Calculated properties

At the LDA against the same structure level, YIr2Si2 [P4/nmm] (compare: structure) shows an energy in LDA above the lower structure in its try's report of 27 meV per atom.

At the LDA against the same structure level, iron borate [Pnma] (compare: structure) shows an energy in LDA above the lower structure in its try's report of 84 meV per atom.

According to LDA against the same structure, BaLaAlO4 [I4mm] (compare: structure) has an energy in LDA above the lower structure in its try's report of 26 meV per atom.

According to LDA against the same structure, YPtAl [P-62m] (compare: structure) has an energy in LDA above the lower structure in its try's report of 28 meV per atom.

At the LDA against the same structure level, CrBO3 [Pnma] (compare: structure) shows an energy in LDA above the lower structure in its try's report of 53 meV per atom.

According to LDA against the same structure, osmium dioxide [I4/m] (compare: structure) has an energy in LDA above the lower structure in its try's report of 126 meV per atom.

According to LDA against the same structure, Cs2LiScBr6 [Fm-3m] (compare: structure) has an energy in LDA above the lower structure in its try's report of 5 meV per atom.

According to LDA against the same structure, rutile niobium dioxide (compare: structure) has an energy in LDA above the lower structure in its try's report of 30 meV per atom.